DFT results

Formula  Space group  Case  Method  Electronic DOS in a window of about ±0.2 eV centered on the Fermi energy [states/eV per atom]
Sn2S2SeTe  P3m1  +2% biaxial strain in the (0001) plane, other dimensions held  r2SCAN+rVV10  0.214